Computed values

crystal, space group, system, functional, remark, result
In6P3SbAs2, P31m, -, r2SCAN+rVV10, -, hole effective mass (harmonic mean over directions) 0.096 mₑ; VRH shear modulus G 29.08 GPa; Young's modulus (Voigt–Reuss–Hill average) 75.37 GPa; maximum phonon frequency at Γ (simulation cell) 315.2 cm-1; Voigt-Reuss-Hill Poisson ratio ν_VRH 0.296; Vickers hardness predicted by an empirical model 4.390 GPa
beta-Ge3N4, P63/m, "(0001)-oriented surface, 6.2 Å thick film", DFT (PBE), -, calculated bandgap energy 1.15 eV
GaCuSTe, R3m, -, AM05, -, calculated minimum direct energy gap 0.531 eV
Ag6MgCl8, Fm-3m, "neutral interstitial Cl, 30-atom cell, μi = μi(pure element)", DFT-LDA, doubtful: it includes the strain energy of another functional's geometry, ΔEf 0.33 eV
AuPt3, Pm-3m, -, DFT (PBE), -, DOS within ~0.4 eV of EF 1.103 states/eV per atom
CuCo2, P-3m1, -, DFT (PBEsol), -, magnetization M 1.06 μ_B/atom
CdSrBr4, -, freestanding sheet, DFT-LDA, -, conduction band minimum below the vacuum level 4.59 eV
GeBi2Te4, -, "neutral Bi-on-Te antisite (next to 3 Ge) in a sheet, under +1% of biaxial strain in its plane, 28-atom cell, from the pure elements", DFT (PBEsol), -, ΔEf 0.94 eV